First-principles data

formula & case & method & remark & squared thickness-mode coupling factor k_t² [%] \\
\hline
magnesium- and titanium-codoped wurtzite GaN, with 16.7% and 16.7% of cation sites occupied, respectively & relaxed lattice parameters and positions (zero stress), one Ga$_{32}$Mg$_8$Ti$_8$N$_{48}$ SQS, no configurational averaging & DFT-LDA & not checked against measurements & 4.3 \\
wurtzite-type GaN with lutetium substituted on 4.17% of the cation sites & relaxed lattice parameters and positions (zero stress), one Ga$_{46}$Lu$_2$N$_{48}$ SQS, no configurational averaging & DFT (PBEsol) & not checked against measurements & 1.9 \\
calcium- and silicon-codoped wurtzite AlN, with 8.33% and 8.33% of cation sites occupied, respectively & (0001) film, equibiaxial strain -1%, one SQS realization, cell contents Al$_{40}$Ca$_4$Si$_4$N$_{48}$ & r2SCAN meta-GGA & the same calculation in r2SCAN+rVV10 missed its lab check & 4.9 \\
wurtzite-type Al$_{0.75}$Sc$_{0.25}$N with indium substituted on 8.33% of the cation sites & relaxed lattice parameters and positions (zero stress), one Al$_{32}$Sc$_{12}$In$_4$N$_{48}$ SQS, no configurational averaging & DFT (PBEsol) & the same calculation in r2SCAN+rVV10 missed its lab check & 14.9 \\
wurtzite AlN with Zn on 16.7% of the cation sites and Si on 16.7% of the cation sites & (0001) film at +3% biaxial strain, one quasi-random Al32Zn8Si8N48 cell & DFT (PBEsol) & the same calculation in r2SCAN+rVV10 missed its lab check & 11.1 \\
zinc- and hafnium-codoped wurtzite Al$_{0.67}$Sc$_{0.33}$N, with 4.17% and 4.17% of cation sites occupied, respectively & relaxed lattice parameters and positions (zero stress), one Al$_{28}$Sc$_{16}$Hf$_2$Zn$_2$N$_{48}$ SQS, no configurational averaging & HSE06 hybrid DFT & the same calculation in r2SCAN+rVV10 missed its lab check & 24.1 \\
zinc- and zirconium-codoped wurtzite GaN, with 25% and 25% of cation sites occupied, respectively & relaxed lattice parameters and positions (zero stress), one Ga$_{24}$Zn$_{12}$Zr$_{12}$N$_{48}$ SQS, no configurational averaging & DFT-LDA & not checked against measurements & 18.8 \\
wurtzite Al0.75Sc0.25N with Si on 6.25% of the cation sites and compensating vacancies on 2.08% of the cation sites & (0001) film at +2% biaxial strain, one quasi-random Al32Sc12Si3N48 cell & r2SCAN meta-GGA & the same calculation in r2SCAN+rVV10 missed its lab check & 24.1 \\
wurtzite-type Ga$_{0.75}$Sc$_{0.25}$N with boron substituted on 4.17% of the cation sites & relaxed lattice parameters and positions (zero stress), one Ga$_{34}$Sc$_{12}$B$_2$N$_{48}$ SQS, no configurational averaging & DFT-LDA & not checked against measurements & 7.2 \\
wurtzite ZnO with Be on 25% of the cation sites & (0001) film at -1% biaxial strain, one quasi-random Zn36Be12O48 cell & r²SCAN+rVV10 & not checked against measurements & 3.5 \\
wurtzite-type ZnO with magnesium substituted on 33.3% of the cation sites & (0001) film, equibiaxial strain -1%, one SQS realization, cell contents Zn$_{32}$Mg$_{16}$O$_{48}$ & DFT-LDA & not checked against measurements & 9.1 \\
wurtzite-type AlN with indium substituted on 4.17% of the cation sites & relaxed lattice parameters and positions (zero stress), one Al$_{46}$In$_2$N$_{48}$ SQS, no configurational averaging & DFT (PBEsol) & the same calculation in r2SCAN+rVV10 missed its lab check & 7.1 \\
La-substituted wurtzite Zn$_{0.67}$Mg$_{0.33}$O (cation-site fraction 8.33%) with compensating cation vacancies (cation-site fraction 4.17%) & relaxed lattice parameters and positions (zero stress), one Zn$_{26}$Mg$_{16}$La$_4$O$_{48}$ SQS, no configurational averaging & DFT-LDA & not checked against measurements & 10.9 \\
wurtzite AlN co-doped with 25% Mg and 25% Zr on the cation sublattice, with the dopants forming complete columns along the c axis & no external stress, supercell composition Al$_{24}$Mg$_{12}$Zr$_{12}$N$_{48}$ & DFT (PBEsol) & the same calculation in r2SCAN+rVV10 missed its lab check & 23.2 \\
lithium- and zirconium-codoped wurtzite GaN, with 4.17% and 8.33% of cation sites occupied, respectively & relaxed lattice parameters and positions (zero stress), one Ga$_{42}$Zr$_4$Li$_2$N$_{48}$ SQS, no configurational averaging & HSE06 hybrid DFT & not checked against measurements & 3.2 \\
wurtzite GaN with Sr on 12.5% of the cation sites and Zr on 12.5% of the cation sites & stress-free, one quasi-random Ga36Sr6Zr6N48 cell & DFT-LDA & not checked against measurements & 3.4 \\